Calculated properties

r2SCAN gives Ca6Si2NF [Fm-3m, cubic] a Pugh's ratio B/G of 1.17, a v_l of 6.84 km/s, a v_t of 4.32 km/s, a mean sound speed of 4.75 km/s, a Debye temperature T_D of 508 K and a minimum lattice thermal conductivity of 1.1 W m-1 K-1.

r2SCAN predicts that TiN has an interband contribution to ε_2 at 0.5 eV of 27, an interband contribution to ε_2 at 0.75 eV of 11, an interband contribution to ε_2 at 1 eV of 5.2, an interband contribution to ε_2 at 1.25 eV of 3.7, an interband contribution to ε_2 at 1.5 eV of 1.8 and an interband contribution to ε_2 at 2 eV of 1.6.

r2SCAN predicts that NiHfON [P21/m, monoclinic] has a ⟨q_Bader⟩(Ni) of 0.28 e, a ⟨q_Bader⟩(Hf) of 2.48 e, a ⟨q_Bader⟩(O) of -1.29 e and a ⟨q_Bader⟩(N) of -1.46 e.

r2SCAN+rVV10 predicts that CsTl2CaCl5 [Immm, orthorhombic] has an electron effective mass for density of states calculations of 2.9 m0, a 300 K effective density of conduction-band states N_C of 1.2e+20 per cm³, an energy offset of the second conduction band from the first of 0.18 eV, a hole eff. mass of 0.96 m0, a DOS effective mass m*_DOS (holes) of 1.3 m0 and an effective density of states at the valence band edge at 300 K of 3.9e+19 per cm³.

r2SCAN+rVV10 shifted to the HSE06 gap predicts that CsIn2Br3 [Pmc21, orthorhombic] has a RI at 589 nm (along a) of 2.74, a refractive index n along [010] at λ = 589 nm of 2.50 and a real part of the refractive index for E ∥ c at 589 nm of 2.41.

HSE06 gives Cs2Ag2US4 [C2/m] a calculated energy band gap of 2.26 eV.

r2SCAN+rVV10 shifted to the HSE06 gap gives K2LiTl3Cl6 [C2/m, monoclinic] a RI at 589 nm (along a) of 1.91, a refractive index n along [010] at λ = 589 nm of 1.91 and a refractive index n for 589 nm light polarised normal to (001) of 1.94.

r2SCAN predicts that Hf2NiPt9 [P4/mmm, tetragonal] has a Fermi-level density of states of 0.63 per eV per atom.

r2SCAN+SOC predicts that Ba2Sr3CaS6 [C2/m] has a valence-band split-off energy of 0.12 eV, a SOC-induced valence-band spin splitting of 0.00 meV, a coefficient α of the SOC-induced valence-band spin splitting of 0.00 eV Å, a conduction-band spin splitting of 0.00 meV and a conduction band spin splitting parameter α_c of 0.00 eV Å.

r2SCAN+rVV10 gives NaPuCl4 [P4/mmm, tetragonal] an ab-plane effective electron mass of 9.5 m0.

r2SCAN predicts that CrMnGaC [R3m, rhombohedral] has a ρλ along the worst axis of 508 ×10⁻¹⁶ Ω m².

r2SCAN gives PtAg3 [P4/mmm, tetragonal] an interband contribution to ε_2 at 0.5 eV of 45, an interband contribution to ε_2 at 0.75 eV of 32, an interband contribution to ε_2 at 1 eV of 16, an interband contribution to ε_2 at 1.25 eV of 12, an interband contribution to ε_2 at 1.5 eV of 13 and an interband contribution to ε_2 at 2 eV of 13.

r2SCAN gives Y2MgSe4 [I-42d, tetragonal] a hole effective mass in the ab plane of 0.96 m0 and a c-axis hole effective mass of 0.52 m0.

r2SCAN gives SrNiIrP2 [I-4m2, tetragonal] a nearest-neighbour Ir–P distance of 2.30 Å, a nearest-neighbour Ni–P distance of 2.30 Å and a nearest-neighbour Sr–P distance of 3.25 Å.

r2SCAN predicts that Na3Mg2H7 [I4/mmm] has an ab-plane effective electron mass of 0.40 m0 and an effective mass of electrons along the crystallographic c axis of 39 m0.

r2SCAN gives CaZn3O4 [Cm, monoclinic] an energy separation ΔE to the next valence band of 0.00 eV.